Task: estimate the DFT (r2SCAN) result for FeMoCo$_{16}$ (C2/m).
Answer: formation energy 0.04 eV/atom

Task: estimate the DFT (LDA) result for MgCN2 (P63/mmc) (remark: doubtful: it includes the strain energy of another functional's geometry).
Answer: formation energy -0.93 eV/atom
Experimentally, MgCN2 (R-3m) has a formation enthalpy of -252.3 kJ/mol.